First-principles data

Sr4MnSnO8 [P4/mmm]; PBEsol (remark: not the ground state); density of states within about 0.4 eV of the Fermi energy: 0.198 states/eV per atom; spin polarization ratio near the Fermi energy: 80.65 %; maximum site-projected spin moment: 2.469 μ_B
In3NAsSb [Cm], neutral In vacancy (site 1 of 3), 36-atom cell; HSE03; density of states within about 0.4 eV of the Fermi energy: 0.130 states/eV per atom
NbV2Ga2 [P4/mbm], neutral antisite vanadium on the Nb sublattice, 30-site supercell; TPSS; density of states within about 0.4 eV of the Fermi energy: 0.627 states/eV per atom
AgCu3Al12 [Fmmm]; PBEsol (remark: doubtful: it relaxed to a cell whose proportions differ from the given one's by over 8%); density of states within about 0.4 eV of the Fermi energy: 0.291 states/eV per atom
PdIn [Pm-3m]; AM05; density of states within about 0.4 eV of the Fermi energy: 0.374 states/eV per atom
MoIrRh3Ni3 [P-4m2]; HSE06; density of states within about 0.4 eV of the Fermi energy: 0.906 states/eV per atom
La2Rh2Pd4B [P4/mmm], neutral Pd vacancy (V_Pd) (13-fold site), 36-site supercell; r2SCAN; density of states within about 0.4 eV of the Fermi energy: 0.190 states/eV per atom
CaFe2Si2 [I4/mmm]; r2SCAN; density of states within about 0.4 eV of the Fermi energy: 0.506 states/eV per atom; spin polarization ratio near the Fermi energy: 13.65 %; maximum site-projected spin moment: 2.260 μ_B
Au7Cu2 [P-62m], Au-site Hg (Hg_Au) (12-fold site), 1 out of 21; BEEF-vdW; density of states within about 0.4 eV of the Fermi energy: 0.303 states/eV per atom
La5Al2Sn [I4/mcm], neutral Al-on-Sn antisite, 32-atom cell; BEEF-vdW; density of states within about 0.4 eV of the Fermi energy: 1.216 states/eV per atom
TaFeAs [Pnma], neutral Ta vacancy (V_Ta), 24-site supercell; MS1; density of states within about 0.4 eV of the Fermi energy: 0.619 states/eV per atom
Hf2ZrNi2Si3 [C2/m], Ag substituting for Ni (site 1 of 2), 1 in 12; PBEsol; density of states within about 0.4 eV of the Fermi energy: 0.515 states/eV per atom
Sn4S7Te [Pm], neutral Sn vacancy (V_Sn) (site 4 of 4), 24-site supercell; r2SCAN+SOC; density of states within about 0.4 eV of the Fermi energy: 0.049 states/eV per atom
rhombohedral antimony, substitutional Au (Au_Sb), 1.85% Au doping; HSE12s; density of states within about 0.4 eV of the Fermi energy: 0.193 states/eV per atom
Sc2Pt11AuIn2 [I4/mmm]; vdW-DF2; density of states within about 0.4 eV of the Fermi energy: 0.643 states/eV per atom
zeta′-Au5Sn, Sn-site Pb (Pb_Sn), 1 out of 4; rev-vdW-DF2; density of states within about 0.4 eV of the Fermi energy: 0.276 states/eV per atom
AgCu5P [P4/mmm]; r2SCAN+SOC; density of states within about 0.4 eV of the Fermi energy: 0.327 states/eV per atom
pentaniobium trisilicide [Fmmm], Nb-site Cr (Cr_Nb) (4-fold site), 1 out of 20; mBEEF; density of states within about 0.4 eV of the Fermi energy: 0.392 states/eV per atom; spin polarization ratio near the Fermi energy: 7.98 %; net spin magnetisation per cell: 1.911 μ_B; maximum site-projected spin moment: 2.564 μ_B
WMoRh2 [Pmm2], neutral W vacancy (V_W), 32-site supercell; r2SCAN; density of states within about 0.4 eV of the Fermi energy: 0.820 states/eV per atom
ZrPd2Sb [P63/mmc], Si substituting for Sb, 1 in 8; r2SCAN+D3(BJ)-ATM; density of states within about 0.4 eV of the Fermi energy: 0.495 states/eV per atom
Zr3TiIn3Se8 [R-3m]; HISS; density of states within about 0.4 eV of the Fermi energy: 0.412 states/eV per atom
Sc5Ga2Si [Fmmm], Sc-site Mg (Mg_Sc) (11-fold site), 1 out of 20; OFR2; density of states within about 0.4 eV of the Fermi energy: 0.984 states/eV per atom
Sc2Fe3Cu [P63/mmc]; HSE06; density of states within about 0.4 eV of the Fermi energy: 0.515 states/eV per atom; spin polarization ratio near the Fermi energy: -33.03 %; maximum site-projected spin moment: 2.973 μ_B
Y5Ge3 [P63/mcm]; r2SCAN; density of states within about 0.4 eV of the Fermi energy: 0.524 states/eV per atom